* In₂GaSe₃ in P1: PBE+D3(BJ) conduction-band effective mass 0.08 m_e
* MoS2, Fe substituting for Mo in a sheet, 1 in 12: DFT-PBEsol substitution energy 3.2 eV